Calculated properties

Al6PAs5 [P-4m2, No. 115] by PBEsol -> bulk elastic modulus 75 GPa